Simulation summary

| Formula | Symmetry | Method | Electronic DOS in a window of about ±0.2 eV centered on the Fermi energy [states/eV per atom] | Isotropically averaged Drude plasma energy [eV] | in-plane Drude plasma frequency [eV] | Intraband plasma frequency ω_p (E ∥ c) [eV] | Direction-averaged resistivity scaling figure of merit (ρ_0λ) [10⁻¹⁶ Ω m²] | Resistivity–mean free path product in the basal plane [10⁻¹⁶ Ω m²] |
|---|---|---|---|---|---|---|---|---|
| Hf2PdAl3 | R-3m | DFT (r2SCAN) | 0.745 | 3.810 | 3.594 | 4.207 | 14.75 | 16.95 |